Crystal	Space group	System	Functional	Computed direct band gap [eV]	experiment
BiS$_{6}$Sb$_{3}$	-	isolated sheet	HSE06@PBE	1.537	-
zinc-blende GaP	F-43m	-3% biaxial strain in the (001) plane	GW (G0W0@PBE)	2.511	unstrained GaP (zincblende, F-43m): smallest direct gap = 2.78 eV (300 K, at zone centre)